Relaxed structures from a DFT study of these cases:
- the F-F pair (F off-centre on a vacant Ru site) in Ru (P63/mmc); 96-site supercell
- F off-centre on a vacant Ru site in Ru (P63/mmc); 96-site supercell

They can include metastable forms, forms that only their symmetry keeps from distorting, and reference structures, such as a clean host or a free molecule. Many lattices were held, and may come from another functional. Learned potentials proposed many of the starting structures, and made any amorphous part.

A supercell with F in place of Ru and F in place of Ru (2 F and 94 Ru atoms), relaxed in r2SCAN:
96
Lattice="10.8325 0 0 -5.4162 9.3812 0 0 0 12.8055" pbc="T T T"
F -0.204 1.681 0.314
Ru 2.763 1.599 1.078
Ru 5.43 1.563 1.07
Ru 8.075 1.554 1.086
Ru 1.382 3.948 1.076
Ru 4.062 3.901 1.071
Ru 6.769 3.909 1.074
Ru -1.371 3.956 1.086
Ru -2.701 6.242 1.07
Ru -0.002 6.259 1.076
Ru 2.701 6.258 1.067
Ru 5.423 6.259 1.071
Ru -4.066 8.534 1.078
Ru -1.355 8.6 1.059
Ru 1.349 8.599 1.076
Ru 4.042 8.556 1.076
Ru 1.332 0.794 3.215
Ru 4.064 0.789 3.192
Ru 6.764 0.776 3.216
Ru 9.495 0.793 3.199
Ru -0.002 3.107 3.199
Ru 2.703 3.121 3.183
Ru 5.418 3.128 3.212
Ru 8.135 3.121 3.192
Ru -1.353 5.481 3.216
Ru 1.357 5.478 3.209
Ru 4.063 5.472 3.209
Ru 6.771 5.47 3.212
Ru -2.713 7.813 3.192
Ru -0.005 7.821 3.209
Ru 2.705 7.812 3.209
Ru 5.419 7.825 3.183
Ru 0 1.564 5.318
Ru 2.707 1.559 5.33
Ru 5.413 1.563 5.337
Ru 8.131 1.56 5.33
Ru -1.347 3.905 5.33
Ru 1.349 3.904 5.344
Ru 4.058 3.907 5.329
Ru 6.773 3.907 5.333
Ru -2.709 6.257 5.337
Ru 0.002 6.254 5.336
Ru 2.71 6.253 5.34
Ru 5.416 6.259 5.329
Ru -4.058 8.603 5.33
Ru -1.358 8.602 5.347
Ru 1.355 8.598 5.336
Ru 4.064 8.606 5.344
Ru 1.355 0.781 7.487
Ru 4.057 0.785 7.474
Ru 6.775 0.782 7.468
Ru 9.48 0.787 7.475
Ru -0.004 3.123 7.475
Ru 2.707 3.121 7.461
Ru 5.415 3.128 7.469
Ru 8.129 3.124 7.457
Ru -1.352 5.468 7.468
Ru 1.355 5.468 7.476
Ru 4.061 5.473 7.466
Ru 6.769 5.473 7.469
Ru -2.714 7.82 7.474
Ru -0.003 7.819 7.472
Ru 2.713 7.82 7.476
Ru 5.421 7.822 7.461
Ru 0.022 1.551 9.59
Ru 2.693 1.554 9.604
Ru 5.424 1.569 9.589
Ru 8.124 1.557 9.615
Ru -1.348 3.913 9.615
Ru 1.351 3.901 9.622
Ru 4.065 3.914 9.596
Ru 6.776 3.906 9.596
Ru -2.709 6.245 9.589
Ru 5.413 6.249 9.596
Ru -0.001 6.256 9.594
Ru 2.707 6.255 9.596
Ru -4.062 8.617 9.604
Ru -1.366 8.606 9.613
Ru 1.352 8.599 9.594
Ru 4.068 8.606 9.622
Ru 9.424 0.745 11.729
Ru 4.114 0.794 11.72
Ru 6.755 0.783 11.737
Ru 5.421 3.128 11.729
Ru 8.124 3.127 11.748
Ru 0.005 3.193 11.729
Ru 2.727 3.172 11.731
Ru -1.363 5.485 11.737
Ru 1.346 5.468 11.735
Ru 4.068 5.469 11.738
Ru 6.772 5.468 11.729
Ru -2.693 7.767 11.72
Ru 0.001 7.817 11.731
Ru 2.708 7.827 11.735
Ru 5.387 7.779 11.731
F 1.624 0.626 12.44

A supercell with F in place of Ru and F in place of Ru (2 F and 94 Ru atoms), relaxed in r2SCAN:
96
Lattice="10.8325 0 0 -5.4162 9.3812 0 0 0 12.8055" pbc="T T T"
F -0.039 1.586 0.278
Ru 2.75 1.59 1.088
Ru 5.416 1.56 1.066
Ru 8.079 1.562 1.077
Ru -1.376 3.949 1.077
Ru 4.062 3.902 1.064
Ru 6.769 3.91 1.064
Ru 1.381 3.962 1.093
Ru -2.705 6.256 1.066
Ru -0.003 6.259 1.067
Ru 2.701 6.258 1.057
Ru 5.422 6.258 1.064
Ru -4.064 8.55 1.088
Ru 4.029 8.549 1.093
Ru -1.359 8.602 1.084
Ru 1.348 8.6 1.067
F 1.073 0.944 2.231
Ru 4.084 0.782 3.22
Ru 6.774 0.781 3.204
Ru 9.479 0.789 3.203
Ru -0.006 3.123 3.203
Ru 5.42 3.13 3.207
Ru 8.129 3.124 3.19
Ru 2.73 3.159 3.209
Ru -1.352 5.469 3.204
Ru 1.357 5.486 3.213
Ru 4.068 5.469 3.203
Ru 6.77 5.467 3.207
Ru -2.698 7.798 3.22
Ru -0.003 7.82 3.207
Ru 2.698 7.809 3.213
Ru 5.399 7.782 3.209
Ru 0.024 1.55 5.326
Ru 2.687 1.543 5.322
Ru 5.426 1.566 5.343
Ru 8.131 1.557 5.323
Ru -1.345 3.906 5.323
Ru 1.353 3.897 5.32
Ru 4.07 3.915 5.342
Ru 6.775 3.906 5.337
Ru -2.705 6.244 5.343
Ru 5.415 6.245 5.342
Ru 0.002 6.252 5.341
Ru 2.713 6.251 5.347
Ru -4.055 8.627 5.322
Ru -1.36 8.603 5.324
Ru 1.357 8.599 5.341
Ru 4.072 8.606 5.32
Ru 1.356 0.781 7.453
Ru 4.057 0.787 7.462
Ru 6.774 0.783 7.473
Ru 9.481 0.785 7.465
Ru -0.001 3.123 7.465
Ru 2.707 3.122 7.46
Ru 5.417 3.127 7.471
Ru 8.13 3.124 7.458
Ru -1.353 5.468 7.473
Ru 1.354 5.467 7.468
Ru 4.064 5.471 7.478
Ru 6.771 5.472 7.471
Ru -2.715 7.82 7.462
Ru -0.001 7.818 7.463
Ru 2.713 7.821 7.468
Ru 5.42 7.821 7.46
Ru 0.001 1.563 9.609
Ru 2.713 1.557 9.605
Ru 5.412 1.561 9.602
Ru 8.123 1.56 9.609
Ru -1.351 3.912 9.609
Ru 1.353 3.91 9.599
Ru 4.059 3.905 9.604
Ru 6.774 3.907 9.6
Ru -2.708 6.259 9.602
Ru -0.001 6.257 9.599
Ru 2.707 6.255 9.6
Ru 5.417 6.259 9.604
Ru -4.055 8.599 9.605
Ru -1.358 8.602 9.588
Ru 1.351 8.599 9.599
Ru 4.06 8.6 9.599
Ru 9.41 0.744 11.724
Ru 1.405 0.752 11.71
Ru 6.766 0.78 11.732
Ru 2.704 3.127 11.75
Ru 5.417 3.129 11.73
Ru 8.126 3.126 11.749
Ru -0.002 3.205 11.724
Ru -1.355 5.477 11.732
Ru 1.35 5.471 11.733
Ru 4.061 5.473 11.73
Ru 6.769 5.471 11.73
Ru -0.008 7.823 11.733
Ru 2.707 7.822 11.733
Ru 5.414 7.821 11.75
Ru 4.052 0.791 11.757
Ru -2.721 7.822 11.757

A supercell with F in place of Ru and F in place of Ru (2 F and 94 Ru atoms), relaxed in r2SCAN:
96
Lattice="10.8325 0 0 -5.4162 9.3812 0 0 0 12.8055" pbc="T T T"
F -0.036 1.584 0.33
Ru 2.745 1.559 1.085
Ru 5.422 1.559 1.054
Ru 8.059 1.581 1.078
Ru 4.056 3.912 1.075
Ru 6.796 3.894 1.055
Ru -1.402 3.957 1.078
Ru 1.383 3.95 1.09
Ru -2.702 6.251 1.054
Ru 0.006 6.261 1.077
Ru 2.705 6.256 1.069
Ru 5.41 6.258 1.075
Ru -4.04 8.569 1.085
Ru -1.354 8.6 1.076
Ru 1.351 8.591 1.077
Ru 4.041 8.554 1.09
Ru 1.336 0.792 3.195
Ru 4.072 0.78 3.205
Ru 6.772 0.779 3.199
Ru 9.497 0.795 3.186
Ru -0.002 3.104 3.186
Ru 2.704 3.12 3.197
Ru 5.423 3.132 3.198
Ru 8.131 3.123 3.176
Ru -1.351 5.472 3.199
Ru 1.357 5.48 3.209
Ru 4.067 5.47 3.208
Ru 6.77 5.464 3.198
Ru -2.702 7.81 3.205
Ru 0 7.818 3.211
Ru 2.703 7.812 3.209
Ru 5.42 7.825 3.197
Ru -0.003 1.565 5.313
Ru 2.705 1.557 5.33
Ru 5.42 1.567 5.332
Ru 8.132 1.558 5.327
Ru -1.346 3.905 5.327
Ru 1.345 3.906 5.329
Ru 4.064 3.906 5.334
Ru 6.774 3.907 5.33
Ru -2.709 6.249 5.332
Ru -0.001 6.25 5.338
Ru 2.712 6.252 5.34
Ru 5.42 6.254 5.334
Ru -4.058 8.606 5.33
Ru -1.356 8.601 5.336
Ru 1.357 8.603 5.338
Ru 4.061 8.609 5.329
Ru 1.351 0.784 7.469
Ru 4.063 0.785 7.469
Ru 6.776 0.781 7.477
Ru 9.474 0.779 7.477
Ru 0 3.132 7.477
Ru 2.706 3.125 7.456
Ru 5.416 3.133 7.476
Ru 8.127 3.126 7.461
Ru -1.35 5.468 7.477
Ru 1.356 5.469 7.469
Ru 4.063 5.472 7.467
Ru 6.765 5.469 7.476
Ru -2.711 7.816 7.469
Ru 0 7.818 7.463
Ru 2.712 7.818 7.469
Ru 5.417 7.821 7.456
Ru 8.127 1.505 9.595
Ru -0.004 1.566 9.611
Ru 2.706 1.559 9.607
Ru 5.414 1.566 9.611
Ru -1.303 3.936 9.595
Ru 1.349 3.913 9.614
Ru 4.059 3.909 9.599
Ru 6.725 3.935 9.59
Ru -2.711 6.254 9.611
Ru 0.002 6.256 9.595
Ru 2.709 6.254 9.596
Ru 5.415 6.257 9.599
Ru -4.059 8.603 9.607
Ru -1.355 8.6 9.594
Ru 1.353 8.597 9.595
Ru 4.056 8.602 9.614
F 8.132 3.122 11.021
Ru 6.748 0.74 11.745
Ru 1.395 0.758 11.728
Ru 4.059 0.781 11.739
Ru 2.711 3.131 11.747
Ru 5.373 3.129 11.747
Ru -1.329 5.512 11.745
Ru 1.355 5.476 11.738
Ru 4.062 5.472 11.736
Ru 6.747 5.509 11.747
Ru -2.709 7.821 11.739
Ru 0.006 7.814 11.729
Ru 2.705 7.815 11.738
Ru 5.414 7.813 11.747
Ru 9.441 0.718 11.754
Ru 0.036 3.191 11.754

A supercell with F in place of Ru and F in place of Ru (2 F and 94 Ru atoms), relaxed in r2SCAN:
96
Lattice="10.8325 0 0 -5.4162 9.3812 0 0 0 12.8055" pbc="T T T"
F 0 1.564 0.231
Ru 2.754 1.561 1.08
Ru 5.416 1.559 1.065
Ru 8.079 1.561 1.08
Ru -1.375 3.949 1.08
Ru 1.375 3.949 1.08
Ru 4.059 3.907 1.071
Ru 6.773 3.907 1.071
Ru -2.704 6.256 1.065
Ru 0 6.258 1.078
Ru 2.704 6.256 1.065
Ru 5.416 6.257 1.071
Ru -4.037 8.561 1.08
Ru -1.35 8.597 1.078
Ru 1.35 8.597 1.078
Ru 4.037 8.561 1.08
Ru 1.33 0.796 3.191
Ru 4.069 0.781 3.208
Ru 6.764 0.781 3.208
Ru 9.503 0.796 3.191
Ru 0 3.099 3.191
Ru 2.7 3.123 3.203
Ru 5.416 3.129 3.206
Ru 8.132 3.123 3.203
Ru -1.357 5.479 3.208
Ru 1.357 5.479 3.208
Ru 4.064 5.471 3.206
Ru 6.769 5.471 3.206
Ru -2.704 7.812 3.208
Ru 0 7.818 3.21
Ru 2.704 7.812 3.208
Ru 5.416 7.827 3.203
Ru 0 1.564 5.336
Ru 2.697 1.552 5.336
Ru 5.416 1.569 5.336
Ru 8.136 1.552 5.336
Ru -1.338 3.905 5.336
Ru 1.338 3.905 5.336
Ru 4.06 3.908 5.336
Ru 6.772 3.908 5.336
Ru -2.713 6.251 5.336
Ru 0 6.252 5.336
Ru 2.713 6.251 5.336
Ru 5.416 6.256 5.336
Ru -4.058 8.615 5.336
Ru -1.356 8.601 5.336
Ru 1.356 8.601 5.336
Ru 4.058 8.615 5.336
Ru 1.33 0.796 7.48
Ru 4.069 0.781 7.464
Ru 6.764 0.781 7.464
Ru 9.503 0.796 7.48
Ru 0 3.099 7.48
Ru 2.7 3.123 7.469
Ru 5.416 3.129 7.465
Ru 8.132 3.123 7.469
Ru -1.357 5.479 7.464
Ru 1.357 5.479 7.464
Ru 4.064 5.471 7.465
Ru 6.769 5.471 7.465
Ru -2.704 7.812 7.464
Ru 0 7.818 7.462
Ru 2.704 7.812 7.464
Ru 5.416 7.827 7.469
Ru 2.754 1.561 9.591
Ru 5.416 1.559 9.607
Ru 8.079 1.561 9.591
Ru -1.375 3.949 9.591
Ru 1.375 3.949 9.591
Ru 4.059 3.907 9.6
Ru 6.773 3.907 9.6
Ru -2.704 6.256 9.607
Ru 0 6.258 9.593
Ru 2.704 6.256 9.607
Ru 5.416 6.257 9.6
Ru -4.037 8.561 9.591
Ru -1.35 8.597 9.593
Ru 1.35 8.597 9.593
Ru 4.037 8.561 9.591
F 0 1.564 10.44
Ru 1.476 0.712 11.738
Ru 9.357 0.712 11.738
Ru 4.064 0.775 11.738
Ru 6.769 0.775 11.738
Ru 2.703 3.124 11.738
Ru 5.416 3.13 11.738
Ru 8.129 3.124 11.738
Ru 0 3.267 11.738
Ru -1.349 5.477 11.738
Ru 1.349 5.477 11.738
Ru 4.065 5.471 11.738
Ru 6.768 5.471 11.738
Ru -2.702 7.82 11.738
Ru 0 7.818 11.738
Ru 2.702 7.82 11.738
Ru 5.416 7.823 11.738

A supercell with F in place of Ru and F in place of Ru (2 F and 94 Ru atoms), relaxed in r2SCAN:
96
Lattice="10.8325 0 0 -5.4162 9.3812 0 0 0 12.8055" pbc="T T T"
F 0.566 1.968 0.778
F 9.805 0.28 1.062
Ru 2.75 1.527 1.074
Ru 5.41 1.553 1.068
Ru 8.054 1.61 1.068
Ru 4.064 3.913 1.071
Ru 6.769 3.91 1.067
Ru -1.396 3.958 1.075
Ru 1.368 4.003 1.072
Ru 2.698 6.246 1.069
Ru -2.705 6.265 1.065
Ru 0.001 6.259 1.069
Ru 5.397 6.264 1.067
Ru -4.056 8.55 1.075
Ru -1.358 8.606 1.069
Ru 1.342 8.594 1.068
Ru 1.353 0.76 3.237
Ru 4.07 0.783 3.213
Ru 6.767 0.773 3.199
Ru 9.519 0.764 3.219
Ru -0.007 3.137 3.228
Ru 2.694 3.117 3.196
Ru 5.412 3.127 3.211
Ru 8.128 3.136 3.197
Ru -1.357 5.478 3.212
Ru 1.354 5.482 3.214
Ru 4.061 5.475 3.195
Ru 6.771 5.47 3.204
Ru -2.699 7.814 3.215
Ru -0.005 7.819 3.21
Ru 2.732 7.82 3.2
Ru 5.401 7.817 3.212
Ru -0.004 1.564 5.314
Ru 2.708 1.559 5.339
Ru 5.422 1.561 5.34
Ru 8.129 1.562 5.315
Ru -1.352 3.907 5.328
Ru 1.355 3.911 5.339
Ru 4.057 3.909 5.335
Ru 6.775 3.91 5.338
Ru -2.709 6.253 5.339
Ru 0.004 6.255 5.337
Ru 2.709 6.261 5.331
Ru 5.42 6.258 5.329
Ru -4.06 8.597 5.332
Ru -1.351 8.603 5.34
Ru 1.36 8.6 5.324
Ru 4.061 8.602 5.319
Ru 1.35 0.777 7.469
Ru 4.064 0.782 7.472
Ru 6.777 0.778 7.468
Ru 9.478 0.782 7.468
Ru 0.001 3.125 7.47
Ru 2.706 3.126 7.47
Ru 5.42 3.128 7.47
Ru 8.13 3.123 7.464
Ru -1.354 5.468 7.473
Ru 1.357 5.471 7.472
Ru 4.064 5.475 7.469
Ru 6.771 5.471 7.471
Ru -2.708 7.815 7.473
Ru 0.007 7.819 7.469
Ru 2.712 7.818 7.467
Ru 5.416 7.82 7.465
Ru -0.007 1.56 9.606
Ru 2.708 1.558 9.603
Ru 5.422 1.561 9.598
Ru 8.126 1.563 9.62
Ru -1.349 3.906 9.624
Ru 1.353 3.91 9.604
Ru 4.06 3.909 9.601
Ru 6.776 3.907 9.6
Ru -2.708 6.252 9.603
Ru 0.003 6.256 9.604
Ru 2.71 6.258 9.606
Ru 5.419 6.259 9.61
Ru -4.059 8.598 9.621
Ru -1.35 8.601 9.6
Ru 1.359 8.598 9.613
Ru 4.059 8.596 9.612
Ru 1.346 0.742 11.703
Ru 9.492 0.75 11.698
Ru 4.074 0.78 11.723
Ru 6.765 0.773 11.74
Ru -0.019 3.134 11.721
Ru 2.71 3.125 11.739
Ru 5.411 3.126 11.73
Ru 8.123 3.136 11.739
Ru -1.354 5.473 11.73
Ru 1.354 5.486 11.723
Ru 4.06 5.474 11.747
Ru 6.768 5.468 11.737
Ru -2.701 7.815 11.728
Ru -0.006 7.818 11.733
Ru 2.73 7.815 11.736
Ru 5.397 7.811 11.723

A supercell with F in place of Ru and F in place of Ru (2 F and 94 Ru atoms), relaxed in r2SCAN:
96
Lattice="10.8325 0 0 -5.4162 9.3812 0 0 0 12.8055" pbc="T T T"
F 0.628 1.201 0.266
Ru 2.689 1.579 1.06
Ru 5.412 1.566 1.069
Ru 8.12 1.564 1.081
Ru -1.357 3.912 1.081
Ru 1.364 3.947 1.068
Ru 4.067 3.911 1.079
Ru 6.769 3.91 1.072
Ru 5.416 6.249 1.079
Ru -2.713 6.257 1.069
Ru -0.003 6.265 1.072
Ru 2.701 6.258 1.072
Ru -4.086 8.608 1.06
Ru -1.36 8.603 1.056
Ru 1.343 8.597 1.072
Ru 4.035 8.572 1.068
Ru 1.335 0.793 3.219
Ru 4.054 0.793 3.184
Ru 6.762 0.78 3.205
Ru 9.501 0.804 3.19
Ru -0.008 3.096 3.19
Ru 2.696 3.122 3.188
Ru 5.414 3.127 3.207
Ru 8.129 3.124 3.189
Ru -1.356 5.481 3.205
Ru 1.353 5.483 3.206
Ru 4.058 5.475 3.213
Ru 6.769 5.474 3.207
Ru -2.722 7.819 3.184
Ru -0.008 7.822 3.204
Ru 2.698 7.813 3.206
Ru 5.414 7.831 3.188
Ru 0 1.564 5.324
Ru 2.71 1.56 5.333
Ru 5.415 1.561 5.337
Ru 8.13 1.559 5.326
Ru -1.347 3.906 5.326
Ru 1.352 3.907 5.325
Ru 4.058 3.905 5.334
Ru 6.774 3.907 5.332
Ru -2.707 6.256 5.337
Ru 0 6.254 5.335
Ru 2.707 6.255 5.342
Ru 5.418 6.259 5.334
Ru -4.058 8.6 5.333
Ru -1.359 8.602 5.328
Ru 1.354 8.599 5.335
Ru 4.063 8.603 5.325
Ru 1.356 0.78 7.479
Ru 4.068 0.785 7.473
Ru 6.776 0.783 7.467
Ru 9.477 0.786 7.471
Ru -0.005 3.126 7.471
Ru 2.711 3.127 7.464
Ru 5.421 3.126 7.465
Ru 8.131 3.123 7.464
Ru -1.352 5.467 7.467
Ru 1.354 5.467 7.47
Ru 4.064 5.471 7.464
Ru 6.774 5.469 7.465
Ru -2.708 7.811 7.473
Ru -0.002 7.819 7.467
Ru 2.713 7.821 7.47
Ru 5.417 7.815 7.464
Ru -0.055 1.595 9.582
Ru 2.782 1.603 9.588
Ru 5.424 1.564 9.598
Ru 8.138 1.556 9.62
Ru -1.34 3.901 9.62
Ru 1.357 3.904 9.619
Ru 4.063 3.906 9.597
Ru 6.778 3.905 9.602
Ru -2.704 6.247 9.598
Ru 0.002 6.254 9.597
Ru 2.712 6.252 9.595
Ru 5.419 6.255 9.597
Ru -4.06 8.515 9.588
Ru -1.355 8.6 9.615
Ru 1.355 8.597 9.597
Ru 4.068 8.599 9.619
F 1.394 0.759 10.934
Ru 4.111 0.784 11.746
Ru 6.78 0.786 11.737
Ru 5.418 3.128 11.74
Ru -1.352 5.462 11.737
Ru 1.352 5.48 11.734
Ru 4.07 5.468 11.732
Ru 6.77 5.471 11.74
Ru -2.685 7.774 11.746
Ru -0.004 7.82 11.734
Ru 2.7 7.815 11.734
Ru 9.451 0.786 11.767
Ru -0.017 3.149 11.767
Ru 8.13 3.124 11.756
Ru 2.742 3.186 11.757
Ru 5.382 7.759 11.757
